Calculated properties

compound, symmetry, system, functional, remark, result
amorphous InGaZnO4 cooled from the melt at 3 K/ps, -, "In atom (bonded to 6 O; 3.66 Å from the defect) at interstitial H (charge -1; as H on metal; nearest metals Zn at 1.8 Å, In at 2.0 Å, Zn at 2.1 Å, Ga at 3.1 Å and Ga at 3.4 Å)", HSE06 on r2SCAN geometries, "such values missed their lab check, which had only other elements; a learned potential made the glass; usually not the lowest form at this charge; includes a lasting rearrangement of the glass", quadrupole coupling constant C_Q of ¹¹⁵In -241 MHz
"tetragonal (P42/nmc) phase of HfO2 doped with Cd on 3.12% of cation sites, with 1.56% of the O sites vacant for charge compensation", -, "zero stress, one Hf31CdO63 special quasirandom structure (SQS)", r2SCAN, "not checked against measurements; the tetragonal cell is distorted, and is tetragonal only on average; the cell is held, and may deform if free; the atoms moved further after the cell was relaxed, which leaves some stress", mean electronic dielectric constant 4.69
cubic aluminium arsenide, -, Nb_Al center, r2SCAN, -, d_NN(Nb–As) at q = +2 2.50 Å; displacement of Nb from the lattice site in charge state +2 0.09 Å; d_NN(Nb–As) at q = +1 2.53 Å; displacement of Nb from the lattice site in charge state +1 0.08 Å; d_NN(Nb–As) at q = 0 2.55 Å; displacement of Nb from the lattice site in charge state 0 0.06 Å
W substituting for Si at the coincidence interface of tetragonal WSi2(110) with Si-terminated 3C-SiC(111), -, "substituting on the most compressed Si site, one antisite atom per 0.71 nm², matched at 4:9 surface cells, rotated by 0.2°, SiC strained by -1.7% and -2.5%", r2SCAN, "not checked against measurements; an idealized interface, with no sites tried inside the SiC", segregation energy relative to a substitutional site in bulk WSi2 (negative = favorable segregation) -1.12 eV
isolated Ir⁰–Hg⁰ atom pair, -, "lowest electronic state found, classical scattering, repulsive part of the potential, Ir projectile on a stationary Hg target, lab-frame energy", scalar-relativistic r2SCAN, not checked against measurements, nuclear stopping cross section at 196 eV 574 eV Å²; nuclear stopping cross section at 587 eV 1140 eV Å²; nuclear stopping cross section at 1958 eV 2260 eV Å²; nuclear stopping cross section at 5875 eV 3960 eV Å²
otherwise clean Si(001)-2×1, -, "reaction SiH3* → SiH2* + H* (decomposition of an adsorbed fragment; the group's H moves to a surface Si atom that is three or more bonds from its site, and its Si atom bonds to a surface Ge atom that is bonded to its site) at the two atoms of one dimer (Si-SiH3 and Ge-H), 2.36 nm² cell", RPBE//r2SCAN+rVV10, not checked against measurements; a bare dimer is flat rather than buckled in some state, E_rxn 0.39 eV; reaction energy for forming the product at the most favorable site found -0.69 eV
Nb (columbium), No. 229, "free-standing wire, 1.09 nm across and running along [110],, 24 atoms/cell, 300 K, I ∥ wire axis", PBEsol on rescaled r2SCAN geometries, not checked against measurements; functionals differ widely on its moments; the k-mesh may miscount a channel, conductance in the ballistic limit 10.9 G₀; ballistic conductance per unit cross-sectional area 0.925 ×10¹⁵ S/m²; bulk-normalized ballistic conductance per area 0.483; σ/σ_bulk (same constant τ) 0.320
LuSi (lutetium monosilicide), No. 63, Lu–vacancy pair on the Si sublattice, PBEsol, not checked against measurements, binding energy E_b (isolated defects minus complex) for Si vacancy and Lu on Si's site 1.51 eV
gaseous InH2(hmds), -, name: (bis(trimethylsilyl)amido)dihydridoindium, ωB97M-V//ωB97X-D3(BJ), -, N 2p AO contribution to the ionized MO (vertical ionization) 66 %; C 2p AO contribution to the ionized MO (vertical ionization) 20 %; H 1s AO contribution to the ionized MO (vertical ionization) 7 %; root-mean-square (RMS) radius of the orbital from which the electron is removed in vertical ionization 2.0 Å
wurtzite Al0.67Sc0.33N with Zn on 4.17% of the cation sites and O on 4.17% of the anion sites, -, "stress-free, one quasi-random Al30Sc16Zn2N46O2 cell, single domain", LDA, not checked against measurements, stiffness matrix element C11 305 GPa; stiffness matrix element C12 163 GPa; stiffness matrix element C13 139 GPa; stiffness matrix element C33 172 GPa; stiffness matrix element C44 102 GPa
gaseous MoMe(CO)2, -, name: dicarbonyl(methyl)molybdenum, binary-encounter-Bethe (BEB) theory on Hartree-Fock orbitals with an ωB97M-V threshold, not checked against measurements; Hartree-Fock's electronic state may differ from DFT's, maximum of the total ionization cross section σ_ion(E) for electron collisions 14.4 Å²; peak position of the electron-impact ionization cross section 78 eV
gaseous CH3Cl, -, -, ωB97X-D3(BJ), -, dipole moment 1.95 D
the Al vacancy on Al/Zr-terminated CrB-type ZrAl(111), -, "ideal cut, lowest-energy termination", RPBE, not checked against measurements; uses lower magnetic states in which it wasn't relaxed, "E_form^eff (T = 300 °C, vs. bulk crystal at exact stoichiometry) 0.73 eV"
α-Al2O3(0001) (initially bare) at a coverage of 7.3 HF/nm², -, "reaction HF(g) → HF(surface, split or whole), 1.37 nm² supercell", HSE06//r2SCAN+rVV10, "not checked against measurements; a rebuilt layer, which a real surface needn't reach", "integral reaction energy at this coverage, averaged from zero coverage -1.85 eV; average reaction energy from 5.1 per nm² to this coverage -1.27 eV"
rupture of the Si–N linkage of Si(NHSiH3)(NH2)2–NHSiH3 (a molecular model of silicon nitride) by HF and H3O⁺ acting together in water, -, "associative reaction path, 1 M etchant as a preformed complex, 3 added explicit waters", ωB97M-V/SMD//B3LYP-D4, "this method missed its lab check; in ωB97M-V/SMD it lies below a neighboring minimum, so is no barrier from that side", Gibbs free energy of TS3 (H transfer) relative to the separated reactants at 25 °C -65.9 kJ mol⁻¹
amorphous SiO2 (1.4 free OH nm⁻²), -, "one impact of a neutral 25 eV Ar atom, incident along the normal, aimed at a point 0.1 Å from the highest Si atom, on a line that passes 1.28 Å from O at the top and 1.96 Å from H 0.1 Å above the top, slab at 0 K, at the moment of the greatest force on the projectile", r2SCAN molecular dynamics, "one trajectory, not a mean; a learned potential made the glass", "force on the incident particle 33.9 eV/Å; distance r from the incident particle to the nearest Si atom 1.59 Å; projectile position along the inward surface normal, with the highest host atom as zero -0.49 Å; projectile kinetic energy 5.20 eV"
bcc molybdenum, -, "single-crystalline, (001) top surface, I ∥ [100], specularity parameter p = 0 at all surfaces", r2SCAN + a Boltzmann size-effect model, -, "film resistivity ρ at t = 5 nm, T = 295 K 12.2 μΩ-cm; film resistivity ρ at t = 10 nm, T = 295 K 8.94 μΩ-cm; film resistivity ρ at t = 20 nm, T = 295 K 7.09 μΩ-cm"
"near-interface Ge dangling bond backed by three O, GeO2 on Ge(001)", -, 3.6 angstroms inside the GeO2 (amorphous) from interface 2, HISS, one site in one model; shallow levels aren't counted, most stable defect charge state with the Fermi energy at the top of the germanium valence band 1 e; most stable charge state for a Fermi level at the Ge conduction-band edge -1 e
amorphous HfO2 with 6.7 OH per nm², -, "Sn atom (bonded to 4 N, and to O of the surface) of intact adsorbed Sn(NMe2)4, coverage 0.84 per nm²", r2SCAN on r2SCAN+rVV10 geometries, "one small patch, and a learned potential made the glass; at best metastable, as a reacted form is lower; a bond of the surface opens", "Q_Bader of Sn (ground state) 2.22 e; Bader charge on core-ionised Sn, counting the hole's positive charge 2.43 e; screening electrons gained by the adsorbate with the core hole (Bader count, which overstates charge transfer) 0.17"
SiH3(NMe2) adsorbed on bare β-Mo2N(001), -, "coverage 0.69 per nm², reacted: split into SiC2H7N (on Mo) and 2 × H (on Mo), 2 Si-H bonds opened", vdW-DF2, "the same calculation in r2SCAN+rVV10 missed its lab check; the surface is metastable, as it has a lower form; other products may be lower", "ΔE_ads, reactive, from the gas phase (exothermic < 0) -1.86 eV"
"second transition state in the aqueous cleavage of the Si-Si bond of SiH(OH)-Si on an edge of a ten-atom cage cut from silicon and capped with H, as on a (100) face (a cluster model of silicon) by HF", -, "3 further explicit waters, etchant at 1 mol/L, associative path; at this point: Si-Si breaks", B3LYP-D4/C-PCM, -, Si–Si_LG distance (LG: leaving group) 3.613 Å; imaginary frequency magnitude 45 1/cm
single Cu adatom on W(110) with 0.25 ML Mn substituted into the top layer, -, -, transition-state theory on RPBE with PBEsol's prefactor, not checked against measurements; the added element's arrangement is assumed, single-path hopping rate in the most favourable direction at 25 °C 1e+07 s⁻¹; single-path hopping rate in the most favourable direction at 100 °C 1.2e+08 s⁻¹; single-path hopping rate in the most favourable direction at 250 °C 1.9e+09 s⁻¹; single-path hopping rate in the most favourable direction at 400 °C 8.8e+09 s⁻¹
amorphous oxide of In and Zn in the atomic ratio 2:1, -, "O atom (bonded to 3 In and 1 Zn; 2.41 Å from the defect) at interstitial H (charge +1; as a hydroxyl; nearest metals In at 2.6 Å, In at 2.6 Å, Zn at 2.7 Å, Zn at 2.8 Å and Zn at 3.0 Å)", r2SCAN, "not checked against measurements; a learned potential made the glass; includes a lasting rearrangement of the glass; without the cell's charged background, about 0.2 eV higher per unit of positive charge; with the core hole its sign may differ", initial-state oxygen 1s core-electron binding energy minus its mean value in the film without defects 0.39 eV; initial-state oxygen 1s core-electron binding energy minus that of the same atom without the defect 0.29 eV
HCOOH adsorbed on bare Co(0001), -, "coverage 1.19 per nm², intact", rev-vdW-DF2, the same calculation in r2SCAN+rVV10 missed its lab check, ΔE_ads (negative means binding) -0.64 eV